Calculated properties

monoclinic ordered Y2NBr1.5Cl1.5 in Cm
functional: GGA-PBEsol
harmonic average of the effective mass of holes over crystal directions: 2.582 m_e
formation energy referenced to the C2/m phases of Y2NCl3 and Y2NBr3: 0.406 meV/atom

rhombohedral nickel carbide, fluorine replacing carbon (FC), substituted fraction x = 1/8
functional: r²SCAN
energy of substitution: 0.48 eV

triclinic Sc15WSi32 in P1
functional: GGA-PBEsol
density of states within about 0.4 eV of the Fermi energy: 0.358 states/eV per atom

orthorhombic EuPt2Si2 in Fmmm, neutral silicon antisite on the platinum site (SiPt), supercell size: 30 atoms, reference: pure elements
functional: GGA-PBEsol
defect formation energy: 1.55 eV